Within HSE06 on r²SCAN geometries, an O atom (bonded to 1 In and 3 Zn; 3.25 Å from the defect) at an O vacancy (charge +2; the missing O was bonded to 1 In and 3 Zn; nearest metals Zn at 2.0 Å, In at 2.2 Å, Zn at 2.4 Å, Zn at 2.7 Å and Zn at 3.3 Å) in amorphous InGaZnO4 (remark: such values missed their lab check; a learned potential made the glass; includes a lasting rearrangement of the glass; the sign means little, as η is near 1) is found to have an electric quadrupole coupling constant C_Q of the O-17 nucleus of -2.44 MHz.